HISS predicts that a (10-10)-oriented surface of Na3Ba3PBi2 (space group P-62m, no. 189) (21.7-Å-thick slab) (remark: doubtful: it includes the strain energy of another functional's geometry) has a surface energy of 0.60 J/m².
PBEsol gives the (110) surface of PdAu8 (space group I4/mmm) (6.1 Å film) (remark: doubtful) a work function of 5.28 eV.
MACE-MPA-0 (machine-learned potential) predicts that BaAlAs2O8 (space group P-3m1) has an elastic constant C44 of 20.14 GPa, a highest zone-centre vibration of the computed cell of 870.6 cm⁻¹, a Poisson's ratio (Hill average) of 0.315, a longitudinal speed of sound in a polycrystal of 5.249 km/s, a transverse speed of sound in a polycrystal of 2.726 km/s and an elastic Debye temperature of 362.6 K.
r²SCAN predicts that a neutral P interstitial in Y2Ir5P2 (space group P4/mmm) (36-atom cell) has a density of states within about 0.4 eV of the Fermi level of 0.275 states/eV per atom.
SOGGA11 gives CoNiAl5 (space group Cm, no. 8) a calculated band gap of 0.00 eV.
r²SCAN predicts that a neutral Mo-on-Se antisite (next to 4 Mo) in YMo6Se8 (space group R-3) (30-atom cell) has a mean outward shift of the defect site's first shell of neighbours of 0.002 Å and a largest shift of a host atom of 0.435 Å.
r²SCAN predicts that the (11-20) surface of PdAu2 (space group R-3m) (8.5 Å film) has a surface energy of 1.32 J/m².
r²SCAN+D3(BJ) gives an ultrathin sheet of PdP2S6 (space group C2, no. 5) (3 monolayers) a mean electron effective mass of 0.59 electron masses.
PBEsol predicts that Nb5Ru6Pt (space group Immm) has an elastic Debye temperature of 364.5 K.
LDA predicts that a (11-20)-oriented surface of Hf4C3 (space group R-3m, no. 166) (4.9-Å-thick slab) has a calculated band gap of 0.00 eV.
vdW-DF2 gives a (1 1 0)-oriented surface of IrCoGe2 (space group P4/mmm, no. 123) (6.2-Å-thick slab) a density of states within about 0.2 eV of the Fermi level of 0.834 states/eV per atom, a spin polarisation near the Fermi level of -26.27 % and a largest spin moment on one atom of 0.446 μB.
r²SCAN+SOC gives Cd_In (8-fold site) in Y3In4 (space group R-3, no. 148) (1 of 16 replaced) a substitution energy of 0.39 eV.